Within MACE-MPA-0 (machine-learned potential), ordered Mg₀.₅Cd₀.₅Se in R3m, rhombohedral (remark: without LO-TO splitting) is found to have an ω_max(Γ) of 266 cm^-1. Within r²SCAN, Ir₄LiO₈Sc in F4̄3m, cubic (remark: doubtful: it includes the strain energy of another functional's geometry) is found to have a formation energy from the elements of -1.27 eV atom⁻¹. NbP₃Ta₂ in P3̄m1, trigonal was studied in LDA, where its formation energy from the elements equals -0.57 eV atom⁻¹. GaIn₂PSb₂ in I4̄m2, tetragonal (-2% axial strain in the [001] direction) was studied in PET-OMAD-S (machine-learned potential), where its elastic strain energy equals 1.650 meV per atom and its σ (uniaxial, tension positive) equals -0.872 GPa.